a normal near-interface C-C bond in model 4 of the polar-face SiO2/4H-SiC stack (1.1 Å into the 4H-SiC from interface 1, the Si face, (0001), of 4H-SiC against SiO2, at a site bonded to 1 C + 3 Si) was studied in HISS (remark: one site in one model; shallow levels aren't counted), where its stable charge across the gap of 4H-SiC equals 0.00 e.